Computed values

Task: estimate the r2SCAN meta-GGA result for Al8P2As3Sb3 (space group Cm, #8).
Answer: lattice constant a 26.91 Å, lattice constant b 4.110 Å and lattice constant c 7.122 Å

Q: What does r2SCAN meta-GGA give for ScCuSrN (space group P4/nmm, #129)?
A: The lattice constant a is 3.866 Å, the lattice constant c is 10.52 Å, the density is 4.436 g/cm³, the mean distance to the nearest neighbour is 2.306 Å and the mean distance from Sc to its nearest neighbour is 1.941 Å.

Task: estimate the r2SCAN meta-GGA result for Cd_Na in Ba2LiNaH6 (space group P4/mmm, #123) (substitution level 1/4).
Answer: lattice constant a 4.123 Å, lattice constant c 8.255 Å, mean distance from the doped site to its 6 nearest neighbours 1.995 Å and change in volume per atom 0.113 %

In the lab, InPd2Mn (Fm-3m) shows a = 6.373 Å (L2_1).
Task: estimate the r2SCAN meta-GGA result for Heusler InPd2Mn.
Answer: lattice constant a 6.376 Å

Task: estimate the r2SCAN meta-GGA result for In_Pb in PbLa3C (space group R-3m, #166) (substitution level 1/7).
Answer: lattice constant a 7.415 Å, lattice constant c 9.080 Å, mean distance from the doped site to its 12 nearest neighbours 3.694 Å and change in volume per atom 0.157 %

Task: estimate the r2SCAN meta-GGA result for B_C in Ti4SiC2S (space group P-6m2, #187) (substitution level 1/8).
Answer: lattice constant a 3.139 Å, lattice constant c 11.99 Å, mean distance from the doped site to its 6 nearest neighbours 2.178 Å and change in volume per atom 0.816 %

Task: estimate the r2SCAN meta-GGA result for Sb_Sn in Sn2Ti3Zr3Si (space group P-62m, #189) (25% Sb doping).
Answer: lattice constant a 7.252 Å, lattice constant c 3.906 Å, mean distance from the doped site to its 9 nearest neighbours 2.942 Å and change in volume per atom -0.272 %

Task: estimate the HSE06 hybrid DFT result for Rb substituting for Cs in CsAlTe3 (space group P21/c) (1 in 8).
Answer: lattice constant a 8.361 Å, lattice constant b 14.08 Å, lattice constant c 7.410 Å, mean distance from the doped site to its 9 nearest neighbours 4.076 Å and change in volume per atom -0.084 %

Q: What does r2SCAN meta-GGA give for IrTi2WO8 (space group Cmm2, #35)?
A: The lattice constant a is 6.613 Å, the lattice constant b is 6.648 Å and the lattice constant c is 5.863 Å.

Q: What does r2SCAN meta-GGA give for Ba_Sr in Ta3SrO6 (space group R3m, #160) (substitution level 1/5)?
A: The lattice constant a is 12.16 Å, the lattice constant c is 2.827 Å, the mean distance from the doped site to its 8 nearest neighbours is 2.703 Å and the change in volume per atom is 0.499 %.

Q: What does r2SCAN meta-GGA give for Na_Ca in RhCaF6 (space group R-3, #148) (substitution level 1/4)?
A: The lattice constant a is 5.220 Å, the lattice constant c is 14.70 Å, the mean distance from the doped site to its 6 nearest neighbours is 2.287 Å and the change in volume per atom is -0.579 %.

Task: estimate the r2SCAN+rVV10 result for P_S (site 1 of 3) in InTi3S6 (space group P-3m1, #164) (substitution level 1/18).
Answer: lattice constant a 3.417 Å, lattice constant c 19.46 Å, mean distance from the doped site to its 3 nearest neighbours 2.483 Å and change in volume per atom 0.063 %

Task: estimate the HSE06 hybrid DFT result for Ge substituting for Al (site 1 of 2) in InAl2P3 (space group R3) (1 in 16).
Answer: lattice constant a 6.852 Å, lattice constant c 19.64 Å, mean distance from the doped site to its 4 nearest neighbours 2.428 Å and change in volume per atom 0.363 %

Task: estimate the r2SCAN meta-GGA result for TaNb4TiC6 (space group P1, #1).
Answer: lattice constant a 3.151 Å, lattice constant b 6.304 Å and lattice constant c 7.044 Å

Task: estimate the r2SCAN meta-GGA result for Al5Rh4Ru (space group P4/mmm, #123).
Answer: lattice constant a 2.981 Å and lattice constant c 14.86 Å

Task: estimate the r2SCAN meta-GGA result for Ni3AuZn2 (space group P4/mmm).
Answer: lattice constant a 2.837 Å, lattice constant c 9.229 Å, density 11.26 g/cm³, mean distance to the nearest neighbour 2.487 Å and shortest distance between two atoms 2.444 Å